First-principles data

formula & space group & case & method & remark & result \\
\hline
rock-salt lead monoselenide & Fm-3m & gold replacing lead & r²SCAN+rVV10 with HSE06 band edges & this method missed its lab check & highest stable charge state 0.00 e; minimum stable charge state -1 e \\
MgZn7Se8 & F-43m & Mo on Zn's site, an ordered alloy, on the 4b site with 4 Se neighbours at a mean 2.47 Å & HSE06 & - & highest stable charge state 2 e \\